Ag₂B₂Te₃Se (C2) was studied in PBEsol (remark: doubtful: the cell and its end members may not have kept one structure), where its energy of mixing from AgBSe2 and AgBTe2 in the I-42d structure equals 7.733 meV/atom.
Mo2RuNi (P4/mmm) was studied in PBEsol, where its elastic Debye temperature equals 485.3 K.
ordered BaSe₀.₅Te₀.₅ (P4/mmm) was studied in PBEsol, where its volume equals 38.8 Å³/atom.
Within PBEsol, MoWSiGe₃ (Cm) (uniaxially strained by -0.5% along [100]) is found to have a volume of 14.4 Å³/atom.
Within HSE06, Al₂SSe₂ (Cc) is found to have a calculated smallest direct gap of 3.697 eV.
InZnCuBa (R3m) was studied in PBEsol, where its elastic Debye temperature equals 194.6 K.
Within r²SCAN, Sc₂LiNaTe₄ (I4̄) (remark: without LO-TO splitting) is found to have a top optical phonon of 257 cm-1.
Sr2AsI (R-3m) (+1.5% uniaxial strain along [1-100]) was studied in DD-PBE0+SOC, where its calculated band gap equals 2.48 eV.